Simulation summary

## Au8CuAgIn2 [Pmmm], 1 + 1 superlattice
r2SCAN results
average distance between Cu and its 10 nearest neighbours: 2.847 Å